| crystal | space group | system | method | remark | result | expt. |
|---|---|---|---|---|---|---|
| Y2Re3NiSi4 | P-4m2 | - | DFT-PBEsol | - | volume 16.2 Å³ per atom | - |
| ScBi2S4Cl | C2/m | - | PET-OMat-S (machine-learned potential) | - | lowest optical phonon at the zone centre (negative if imaginary) 39.98 cm⁻¹ | - |
| CdHg5Se2Te4 | Cm | Te_Hg⁰ (site 3 of 5), supercell size: 36 atoms, reference: pure elements | DFT-HSE06 | doubtful: it includes the strain energy of another functional's geometry | defect formation energy 1.95 eV | - |
| Al6PAs5 | Cm | (010) surface plane, film thickness 18.0 Å | DFT-HSE06 | - | theoretical band gap 1.61 eV | - |
| SrGe2 | R-3m | (11-20) surface, 4.1 Å film | DFT-r2SCAN | - | mean distance to the nearest neighbour 2.625 Å; distance between the film's outermost nuclei 2.252 Å; shortest distance between two atoms 2.354 Å | - |
| Ba2AgCu3As4 | P-4m2 | neutral As-on-Cu antisite (5-fold site), 30-atom cell, from the pure elements | vdW-DF2 | doubtful: it includes the strain energy of another functional's geometry | defect formation energy 1.74 eV | - |
| CdZn2S2Se | P63mc | (10-10) surface, 6.8 Å film | HSEsol | - | electron affinity 3.73 eV | - |
| ytterbium borate (YbBO3) | R-3c | Al_B, 1 in every 8 substituted | DFT-HSE06 | doubtful: it includes the strain energy of another functional's geometry | substitution energy 0.33 eV | - |
| Y5Ru4Ni | P4/mmm | (110) surface plane, film thickness 7.1 Å | DFT-PBEsol | - | density of states within about 0.2 eV of the Fermi level 1.168 states/eV per atom | - |
| Ca3Pt2Rh2Ge4 | Immm | - | DFT-PBEsol | - | density of states within about 0.4 eV of the Fermi level 0.409 states/eV per atom | - |
| rhombohedral BiAlO3 | - | - | DFT-r2SCAN | - | theoretical widest gap near the Fermi level 3.448 eV; theoretical gap between filled and empty levels 3.448 eV | - |
| KNaEuNbO5 | P4/nmm | (100) surface, 5.6 Å film | DFT-HSE06 | - | ionization potential 6.06 eV | - |
| CaBi2S4 | - | v_S⁰ (6-fold site) in a sheet, 28-atom simulation cell | DFT-HSE06 | doubtful | electron affinity 5.09 eV | - |
| Ir3Rh | P63/mmc | (0001) surface, 11.0 Å film | r2SCAN+rVV10 | doubtful: it includes the strain energy of another functional's geometry | surface energy 2.85 J/m² | - |
| Pd2Cu3 | C2/m | O_i⁰, 30-atom simulation cell | DFT-HSE06 | - | density of states within about 0.4 eV of the Fermi level 0.205 states/eV per atom | - |
| CaAgZnSi2 | I-4m2 | Cd_Ag, 1 in every 5 substituted | DFT-r2SCAN | - | density of states within about 0.4 eV of the Fermi level 0.172 states/eV per atom | - |
| Mg2Sc2Pd | I4/mmm | - | DFT-PBEsol | - | density of states within about 0.2 eV of the Fermi level 0.678 states/eV per atom; shear modulus (Hill average) 34.60 GPa; Young's modulus (Hill average) 87.15 GPa; elastic constant C11 112.3 GPa; elastic constant C12 33.82 GPa; elastic constant C13 45.14 GPa | - |
| Ca2Au3Bi | P6/mmm | Ti_Ca (next to 12 Au and 2 Ca), 1 in every 12 substituted | DFT-r2SCAN | - | substitution energy 1.98 eV | - |
| CuNiO2 | C2/m | (100) surface, 4.8 Å film | DFT-HSE06 | doubtful | theoretical band gap 2.69 eV | CuNiO2 (phase not stated): band gap = 2.4 eV (sol-gel film on p-Si) |
| B3AlNP3 | Amm2 | - | MACE-MPA-0 (machine-learned potential) | - | bulk modulus 117 GPa | - |
| CuAgAu2Ga4O8 | C2/m | - | MACE-MPA-0 (machine-learned potential) | - | volume 12.3 Å³ per atom | - |
| ScAuGa | P6_3/mmc | (11-20) surface plane, film thickness 4.4 Å | DFT-HSE06 | doubtful | work function 4.18 eV | - |
| YZr3N4 | Cmmm | v_N⁰ (next to 1 Y and 5 Zr), supercell size: 32 atoms, reference: pure elements | r2SCAN+SOC | - | defect formation energy 3.75 eV | - |
| Pt2Al3 | P-3m1 | Pt_Al⁰ (11-fold site), 45-atom simulation cell | DFT-r2SCAN | - | density of states within about 0.4 eV of the Fermi level 0.230 states/eV per atom | - |